First-principles data

LaY(AsO₄)₂ in I4̄, temperature: 300 K by r2SCAN -> frequency below which heat is carried (50%) 76 cm-1, frequency below which heat is carried (90%) 196 cm-1
Zn₂CoTeO₆ in C2/c by r2SCAN+U -> formation energy -1.49 eV per atom